Simulation summary

Crystal; Symmetry; System; Method; Remark; Result
Sc5InN6; P-3m1; Si substituting for In, 1 in 4; DFT (LDA); -; "length of lattice vector a 3.145 Å; lattice constant c 15.30 Å; average nearest-neighbor distance at the 6-coordinate dopant site 2.025 Å; relative change in volume per atom -1.999 %"
Ga3Co; P42/mnm; -; revPBE; -; electronic density of states near the Fermi level (within about 0.4 eV) 0.419 states/eV per atom
YSc2AlN4; I4/mmm; -; PET-OMAD-S (machine-learned potential); -; volume 11 Å3/atom
W3Ge2Si4; C2/m; (100) surface, 17.9 Å film; DFT-PBEsol; -; work function Φ 4.7 eV
chalcopyrite BeGeP2; -; Al_Be, 1 out of 8; DFT-PBEsol; -; "length of lattice vector a 5.218 Å; lattice constant c 10.41 Å; average nearest-neighbor distance at the 4-coordinate dopant site 2.334 Å; relative change in volume per atom 1.802 %"
AlGa2As3; P3m1; v_Al^{×}, supercell size: 54 atoms; DFT (LDA); doubtful; "net spin magnetization integrated over the cell 0.500 μ_B; max. atomic spin moment m_s 0.111 μ_B"
zinc-blende InSb; -; (110) face, 9.4-Å-thick slab; DFT-PBE; -; surface formation energy 0.3 J/m^2
SnHgCO; R3m; (11-20) face, 3.6-Å-thick slab; DFT-r2SCAN; -; CBM depth below vacuum 4.4 eV
Al7Cu; P2/m; v_Cu^{×}, 32-atom cell, Al-rich growth conditions; PET-MAD-S 1.6 (machine-learned potential); -; ΔE_f 0.8 eV
In2PBr; Pmn21; -; PET-OMAD-S (machine-learned potential); -; lowest zone-center optical phonon frequency (negative if imaginary) 34.48 cm-1
AlAg; R-3m; (11-20) face, 7.4-Å-thick slab; DFT-PBE; -; work function Φ 4.4 eV
antifluorite Rb2Se; Fm-3m; (110) face, 17.2-Å-thick slab; PBE+D3; -; ionization potential 3.4 eV
InScY2N4; I-4m2; -; DFT-PBE; -; lowest zone-center optical phonon frequency (negative if imaginary) -60.43 cm-1
BaSrAu4O8; I-4; -; PBE+D3; -; electron effective mass 2.52 m_e
Cd2SeTe; R3m; -; DFT-PBE; -; calculated HOMO-LUMO gap 0.254 eV
ZrNb3C2N2; P3m1; neutral N vacancy (next to 6 Nb), 32-atom cell, from the pure elements; DFT-PBEsol; -; ΔE_f 2.3 eV